crystal  symmetry  system  theory  remark  result
hexagonal ZrB2  P6/mmm  Ag at the B position (Ag_B)  optB86b-vdW on r2SCAN geometries  not checked against measurements; may not be converged with the cell's size  dissolution energy of Ag with elemental bulk Ag and B as reference states 5.49 eV
initially clean Ge(100)-p(2×2) with buckled dimers after adsorption of 4.7 I atoms per nm²  -  reaction I(g) → I(surface), surface area of 1.28 nm² per cell  rev-vdW-DF2//r2SCAN+rVV10  r2SCAN+rVV10 missed its lab check on metals  average ΔE of reaction over the coverage range from zero to the present coverage -2.54 eV
amorphous multicomponent oxide with In, Ga and Zn cations in a mole ratio of 3:2:1  -  O atom (bonded to 1 In and 2 Zn; 3.36 Å from the defect) at interstitial H (charge +1; as a hydroxyl; nearest metals Zn at 2.4 Å, In at 2.6 Å, Zn at 2.8 Å, Ga at 3.2 Å and Ga at 3.4 Å)  LAK on r2SCAN geometries  such values missed their lab check; a learned potential made the glass  ¹⁷O quadrupolar coupling constant C_Q 3.02 MHz
the transition state for diffusion of N into the Mo(111) surface  -  the most weakly bound atom of an adsorbed layer of 5.8 N atoms/nm² (3 per cell), with the others left on the surface, between its most stable site up to 2.15 Å deep and that 2.15 to 4.3 Å deep  rev-vdW-DF2  -  lower transverse-mode frequency of nitrogen in the rigid-lattice approximation 544 cm⁻¹; upper transverse-mode frequency of nitrogen in the rigid-lattice approximation 658 cm⁻¹
reaction Ir(MeCp)(cod)* + O* → Ir(cyclo[CCH2CH2CHCHCH2CH2CH])(MeCp)* + OH* on Ir(211) precovered with 7.7 O per nm²  -  1.82 nm² cell, cod: 1,5-cyclooctadiene  RPBE//rev-vdW-DF2  it binds differently on the clean surface; the clean surface's cell may differ in width  transition-state destabilization relative to the clean surface, both energies referenced to the gas (positive = less stable) 1.42 eV
otherwise clean Si0.5Ge0.5(001)-2×1 with its in-plane lattice constant fixed to that of Si (strain −2.0%)  -  reaction SiH2CH3* → SiH2* + CH3* (decomposition of an adsorbed fragment; the group's CH3 moves to a surface Si atom that is two bonds from its site, and its Si atom bonds to a surface Ge atom that is two bonds from its site) at the two atoms of one dimer (Si-SiH2CH3 and Si-H), A = 2.36 nm² per surface cell  rev-vdW-DF2//r2SCAN+rVV10  r2SCAN+rVV10 missed its lab check on barriers; a lower path may exist; a state with two lone dangling bonds may have a lower, spin-polarized form; may be too high, as neighbouring dimers tilt alike at a saddle; one random arrangement of the alloy; the reference surface relaxed to a lower form  reaction barrier 1.22 eV; ΔE‡_rev 0.96 eV
one H atom on suspended graphene containing a double vacancy with its 4 rim C atoms replaced by N  -  -  r2SCAN+rVV10  not checked against measurements; roughly relaxed, and needn't be a minimum or a saddle  energy relative to the gas-phase atom at the neck of the widest pore -2.48 eV
amorphous multicomponent oxide with In, Ga and Zn cations in a mole ratio of 2:3:1  -  O atom (bonded to 2 In and 1 Ga at 1.86 to 2.14 Å) (the highest in coupling of 3 such), sample 3, generated by quenching, no defect introduced  HSE06 on r2SCAN geometries  such values missed their lab check; a learned potential made the glass  ¹⁷O quadrupolar coupling constant C_Q 5.27 MHz